* ZrTi3Si4 (space group Pm, #6): LDA (remark: doubtful: it includes the strain energy of another functional's geometry) energy of formation -0.86 eV/atom
* AlPbTe (space group R-3m, #166): SevenNet-l3i5 (machine-learned potential) (remark: doubtful: it includes the strain energy of another functional's geometry) energy of formation -0.08 eV/atom
* GaAlB2N4 (space group P1, #1), P1 atomic arrangement with 58% mixed pairs: PBEsol energy of formation -0.92 eV/atom
* LiTaO3 (lithium tantalate) (space group P4/mbm, #127): MACE-MPA-0+D3(BJ) (machine-learned potential) energy of formation -2.82 eV/atom; vs measured: LiTaO3 (hexagonal, R3c): formation enthalpy = -1419.2 kJ/mol (298 K)
* FeMn2Ni (space group P4/mmm, #123): PET-OMat-S (machine-learned potential) (remark: not the ground state) energy of formation 0.00 eV/atom
* Hf3TiO8 (space group Cmmm, #65): PBE (remark: doubtful: it includes the strain energy of another functional's geometry) energy of formation -3.32 eV/atom
* ScB3N4 (space group Imm2, #44): LDA energy of formation -0.75 eV/atom
* AlB3N3P (space group P3m1, #156): PET-OMAD-S+D3(BJ) (machine-learned potential) (remark: doubtful: it relaxed to a cell whose proportions differ from the given one's by over 8%) energy of formation -0.20 eV/atom
* AgInBr2I2 (space group P2/m, #10): PBE+D3(BJ) energy of formation -0.76 eV/atom
* Hg6Se3TeS2 (space group P2): PBEsol energy of formation -0.14 eV/atom
* MgIn2TiS6 (space group R3): PBEsol energy of formation -0.93 eV/atom
* HfGeO4 (hafnium germanate) (space group P2/c, #13): MACE-MPA-0 (machine-learned potential) energy of formation -2.72 eV/atom